Computed values

[HISS] LaCuAuGe2 (space group No. 119), neutral Au-on-La antisite (Au(La)), 25 atoms per supercell: DOS near EF (about ±0.4 eV) = 0.247 states/eV per atom
[r2SCAN] (110)-oriented Cu2HfSe2Te surface (space group No. 12), 3.8 Å thick film: γ_surf = 0.37 J/m2